Q: What does DFT-LDA give for Sb4Se5S (Pmn21) (remark: doubtful: it includes the strain energy of another functional's geometry)?
A: The mixing energy relative to Sb2Se3 and Sb2S3 in the Pnma structure is 4.085 meV atom⁻¹.